Computed values

## wurtzite Ga0.67Sc0.33N(0001) sandwiched between short-circuited B-terminated ZrB2(0001) electrodes, film of 8 cation planes, ordered alloy, rarer cation arranged in zigzag chains, ZrB2 in the AlB2 structure strained in-plane to the film, abrupt interfaces and a single domain, plane 1 at the interface P points away from
r²SCAN+rVV10 results
remark: not checked against measurements
local cation–anion polar displacement normal to the interface at cation plane 7: 0.59 Å
local cation–anion polar displacement normal to the interface at cation plane 8: 0.63 Å

## short-circuited bottom SrRuO3(001) (SrO-terminated) / tetragonal P4mm PbTiO3(001) / top Au(001) capacitor, 17 cation planes terminated by TiO2, cubic perovskite SrRuO3 and fcc Au electrodes strained to the film, abrupt, single domain, P pointing away from the top electrode, planes numbered from the top electrode
r²SCAN+rVV10 results
remark: not checked against measurements; the top electrode is strained by up to 5.7%
local cation–anion polar displacement normal to the interface at cation plane 7: 0.23 Å
local cation–anion polar displacement normal to the interface at cation plane 8: 0.28 Å
local cation–anion polar displacement normal to the interface at cation plane 9: 0.23 Å
local cation–anion polar displacement normal to the interface at cation plane 10: 0.28 Å
local cation–anion polar displacement normal to the interface at cation plane 11: 0.23 Å
local cation–anion polar displacement normal to the interface at cation plane 12: 0.28 Å

## short-circuited NiAl(001)/Zn0.67Mg0.33O(0001)/NiAl(001) capacitor with a wurtzite film and Al-terminated electrodes, 8 cation planes thick, ordered alloy with zigzag chains of the rarer cation, CsCl-type NiAl strained to fit the film, single domain, planes counted from the interface that the polarization points away from
r²SCAN+rVV10 results
remark: not checked against measurements; an interface reacted
local cation–anion polar displacement normal to the interface at cation plane 7: 0.62 Å
local cation–anion polar displacement normal to the interface at cation plane 8: -0.02 Å

## short-circuited RuO2(101)/AlN(0001)/RuO2(101) capacitor with a wurtzite film and O-terminated electrodes, 8 cation planes thick, rutile RuO2 strained to fit the film, single domain, polarized from bottom to top, with one N moved from the film's outermost layer into the electrode at the bottom interface, one per 50 Å², neutral cell, planes counted from the interface that the polarization points away from
r²SCAN+rVV10 results
remark: not checked against measurements; an electrode reconstructed; the vacancy moved or changed its form; the defect may be spread over several sites
local cation–anion polar displacement normal to the interface at cation plane 7: 0.56 Å
local cation–anion polar displacement normal to the interface at cation plane 8: 0.56 Å